Calculated properties

crystal  system  functional  remark  result
transition state of the gas-phase abstraction Rh(EtCp)(cod) + CH3 → Rh(cyclo[CH2CH2CHCHCH2CHCHCH])(EtCp) + CH4  doublet path; cod: 1,5-cyclooctadiene  ωB97X-D3(BJ)  -  magnitude of the imaginary wavenumber 1556 1/cm; net Hirshfeld charge on the first reactant moiety 0.04 e; N<sub>α</sub> − N<sub>β</sub> on the first reactant fragment 0.45
transition state of the gas-phase reaction Ru(dmpd)2 + SiH(NH2)3 → RuH(dmpd) + Si(NH2)3(CH(C(CH2)(CH3))2)  singlet path; second reactant: a molecular model of a hydride on nitride; surface modeled: silicon nitride; dmpd: 2,4-dimethylpentadienyl  ωB97X-D3(BJ)  another of the model's groups binds in the highest saddle, which may lie too low  magnitude of the imaginary wavenumber 87 1/cm; length of the additional Ru-Si bond between the two reactants 2.30 Å; Mayer bond order (MBO) of the additional Ru–Si bond linking the reactants 0.64; length of the additional Ru-N bond between the two reactants 2.22 Å; Mayer bond order (MBO) of the additional Ru–N bond linking the reactants 0.32; net Hirshfeld charge on the first reactant moiety -0.07 e